DFT results

the gas-phase dissociation LaFCl2 → LaFCl + Cl
functional: PBE0-D3(BJ)//ωB97X-D3(BJ)
remark: not checked against measurements
bond dissociation energy at 0 K: 5.25 eV